Cs2IrFCl5 in #107; vdW-DF-cx; density of states within about 0.4 eV of the Fermi energy 0.636 states/eV per atom; spin polarization ratio near the Fermi energy -35.92 %; maximum spin magnetic moment on a single atom 0.602 μB
SrRu2GeP in #107; TM; density of states within about 0.4 eV of the Fermi energy 0.459 states/eV per atom
Hf2Si in #140, palladium dopant on a silicon site, 25% Pd; optB88-vdW; density of states within about 0.4 eV of the Fermi energy 0.713 states/eV per atom
Ti4BN2 in Cmcm, C substituting for B, 1 in 6; r²SCAN+D3(BJ)-ATM; density of states within about 0.4 eV of the Fermi energy 0.412 states/eV per atom
TiPt9Pd2 in P4/mmm, Ni substituting for Pd, 1 in 4; r²SCAN; density of states within about 0.4 eV of the Fermi energy 1.041 states/eV per atom; spin polarization ratio near the Fermi energy -9.89 %; net magnetic moment of the simulation cell (spin only) 1.885 μB; maximum spin magnetic moment on a single atom 1.051 μB
NiB in Pnma; optPBE-vdW; density of states within about 0.4 eV of the Fermi energy 0.442 states/eV per atom
Pu3Si2 in #127; HISS; density of states within about 0.4 eV of the Fermi energy 0.635 states/eV per atom; spin polarization ratio near the Fermi energy 52.25 %; maximum spin magnetic moment on a single atom 5.188 μB
YPd6Sb4 in P-6m2; LDA; density of states within about 0.4 eV of the Fermi energy 0.461 states/eV per atom
Zr2Ta2WC5 in #8, aluminum dopant on a zirconium site (site 2 of 2), 1 in 6; r²SCAN+SOC; density of states within about 0.4 eV of the Fermi energy 0.266 states/eV per atom
L12 MnPt3 in Pm-3m, Si substituting for Mn, 1 in 8; r²SCAN; density of states within about 0.4 eV of the Fermi energy 0.673 states/eV per atom; spin polarization ratio near the Fermi energy 13.83 %; net magnetic moment of the simulation cell (spin only) 31.71 μB; maximum spin magnetic moment on a single atom 4.140 μB
WAl5 in P6322; HSE06; density of states within about 0.4 eV of the Fermi energy 0.137 states/eV per atom
MnCo6P4 in #187, neutral vacancy on the phosphorus sublattice (6-fold site), 33-atom cell; HSE12s; density of states within about 0.4 eV of the Fermi energy 0.210 states/eV per atom; spin polarization ratio near the Fermi energy 59.98 %; net magnetic moment of the simulation cell (spin only) 34 μB; maximum spin magnetic moment on a single atom 4.436 μB
MgPt6Al in #123, neutral magnesium-on-platinum antisite defect (next to 4 Al and 8 Pt), 32-atom cell; HSE06; density of states within about 0.4 eV of the Fermi energy 0.499 states/eV per atom
BaCaMn2O5 in #123, neutral vacancy on the manganese sublattice, 36-atom cell; BEEF-vdW (remark: not the ground state); density of states within about 0.4 eV of the Fermi energy 0.183 states/eV per atom; spin polarization ratio near the Fermi energy 88.94 %; net magnetic moment of the simulation cell (spin only) 25 μB; maximum spin magnetic moment on a single atom 3.636 μB
HfNbCSn in #164; HSE06; density of states within about 0.4 eV of the Fermi energy 0.297 states/eV per atom
Pd3Au2AgSn6 in #12, cadmium dopant on a tin site (next to 2 Ag, 1 Au and 3 Pd), 1 in 18; HSE06; density of states within about 0.4 eV of the Fermi energy 0.294 states/eV per atom